Computed values

breakdown of Si(CH3)2(OH) already adsorbed on tungsten (110) into Si(CH3)2* and OH* by optB88-vdW//rev-vdW-DF2 (remark: the same calculation in rev-vdW-DF2 missed its lab check) => intrinsic activation energy of the surface step, from the adsorbed reactant 0.68 eV
reaction Rh(cyclo[CH2CHCHCHCHCH])(MeCp)* → Rh(MeCp)* + cyclo[CH2CHCHCHCHCH]* on Rh(211) by optB88-vdW//rev-vdW-DF2 (remark: the same calculation in rev-vdW-DF2 missed its lab check; a bond is so stretched that an adsorbate may be little more than its pieces) => intrinsic activation energy of the surface step, from the adsorbed reactant 0.33 eV
Ta(CH3)2Cl* → Ta(CH3)2* + Cl* on the Si-terminated TaSi2(10-12) surface by optB88-vdW//rev-vdW-DF2 (remark: the same calculation in rev-vdW-DF2 missed its lab check; the surface itself rearranges) => intrinsic activation energy of the surface step, from the adsorbed reactant 0.65 eV
the reaction NiH(tmeda)Cl* → Ni(tmeda)Cl* + H* on Al/Ni-terminated NiAl(110), tmeda: tetramethylethylenediamine by RPBE//rev-vdW-DF2 (remark: further bonds break past the saddle) => intrinsic activation energy of the surface step, from the adsorbed reactant 0.55 eV
dissociation of adsorbed MoOCl2 into MoCl2* and O* on Si-terminated t-MoSi2(112) (tetragonal) by rev-vdW-DF2 (remark: this method missed its lab check) => intrinsic activation energy of the surface step, from the adsorbed reactant 0.26 eV
CH3C(CH2)C(CH2)(CH3)O* → CH3C(CH)C(CH2)(CH3)O* + H* on Ru(0001) by optB88-vdW//rev-vdW-DF2 (remark: the same calculation in rev-vdW-DF2 missed its lab check) => intrinsic activation energy of the surface step, from the adsorbed reactant 0.47 eV
the reaction SiH3I* → SiH3* + I* on Cu(111) by rev-vdW-DF2 (remark: this method missed its lab check) => intrinsic activation energy of the surface step, from the adsorbed reactant 0.04 eV, saddle-point energy with respect to the gaseous reactant -0.61 eV
CH3NH2* → CH3NH* + H* on the Al-terminated Al3Ta(110) surface by r2SCAN+rVV10//rev-vdW-DF2 (remark: the same calculation in rev-vdW-DF2 missed its lab check) => intrinsic activation energy of the surface step, from the adsorbed reactant 1.29 eV, saddle-point energy with respect to the gaseous reactant 0.10 eV
SiCl3N(CH3)2* ⟶ SiCl2N(CH3)2* + Cl* at the Si-terminated (011) facet of IrSi (lattice constants b < a < c) by r2SCAN+rVV10//rev-vdW-DF2 (remark: the same calculation in rev-vdW-DF2 missed its lab check) => intrinsic activation energy of the surface step, from the adsorbed reactant 0.34 eV, saddle-point energy with respect to the gaseous reactant -0.96 eV
the reaction cyclo[CH(SiCl)CHCHCHCH]* → cyclo[CH(Si)CHCHCHCH]* + Cl* on Ni/Si-terminated NiSi(111) by rev-vdW-DF2 (remark: this method missed its lab check) => intrinsic activation energy of the surface step, from the adsorbed reactant 0.41 eV
CH2N* → HCN* + H* on Al/Sc-terminated Al3Sc(111) by optB88-vdW//rev-vdW-DF2 (remark: the same calculation in rev-vdW-DF2 missed its lab check) => intrinsic activation energy of the surface step, from the adsorbed reactant 1.02 eV
the reaction SiFI* → SiI* + F* on Si/Ti-terminated C54-TiSi2(131) (axes a < b < c) by RPBE//rev-vdW-DF2 => intrinsic activation energy of the surface step, from the adsorbed reactant 0.12 eV
reaction Co(CH3CH(CH2)CH3)(tmeda)Cl* → Co(tmeda)Cl* + CH3CH(CH2)CH3* on Al/Co-terminated CoAl(110), tmeda: tetramethylethylenediamine by optB88-vdW//rev-vdW-DF2 (remark: the same calculation in rev-vdW-DF2 missed its lab check; a bond is so stretched that an adsorbate may be little more than its pieces; the barrier may be far too high, as the path may not begin at the reactant's lowest pose) => intrinsic activation energy of the surface step, from the adsorbed reactant 0.71 eV
bond scission in CCN* to give CN* and C* on the RhSi(011) slab terminated by Si atoms (structure type MnP, bulk cell with b < a < c) by RPBE//rev-vdW-DF2 => intrinsic activation energy of the surface step, from the adsorbed reactant 1.93 eV
the reaction HCO* → CO* + H* on Si-terminated tetragonal WSi2(112) by optB88-vdW//rev-vdW-DF2 (remark: the same calculation in rev-vdW-DF2 missed its lab check) => intrinsic activation energy of the surface step, from the adsorbed reactant 1.22 eV
scission of surface-bound RhCl(CO)2 into surface-bound RhCl(CO) and CO on the Al/Rh termination of RhAl(110) by r2SCAN+rVV10//rev-vdW-DF2 (remark: the same calculation in rev-vdW-DF2 missed its lab check; it probably has a faster way to split) => intrinsic activation energy of the surface step, from the adsorbed reactant 0.21 eV, saddle-point energy with respect to the gaseous reactant -3.49 eV